Computed values

## VCo3Al2 (space group P4/mmm), -2.4% uniaxial strain along [001]
DFT-PBEsol results
unit-cell edge length a: 2.849 Å
c-axis length: 8.414 Å
density: 6.848 g/cm^3
average distance from each atom to its closest neighbor: 2.437 Å
shortest Co–neighbor distance in the first coordination shell: 2.429 Å
maximum distance from Co to its first-shell neighbors: 2.850 Å

## rhombohedral magnesium carbodiimide (MgCN<sub>2</sub>) (space group R-3m), ε = +1% along [0001], all other strain components zero
GLLB-SC results
theoretical band-gap energy: 6.27 eV

## hexagonal YZr<sub>2</sub>B<sub>6</sub> (space group P6/mmm)
DFT-PBEsol results
lowest Γ-point phonon frequency excluding acoustic modes (imaginary reported as negative): 224.6 cm-1
ρ<sub>ab</sub> (phonon-limited, 300 K): 6.727 μΩ cm
c-axis electron-phonon resistivity at 300 K: 8.649 μΩ cm
electron-phonon coupling strength λ: 0.204
mean free path of electrons at 300 K: 21.82 nm

## TaSi3C4 (space group R3m)
PET-OMAD-S (machine-learned potential) results
lowest Γ-point phonon frequency excluding acoustic modes (imaginary reported as negative): 80.37 cm-1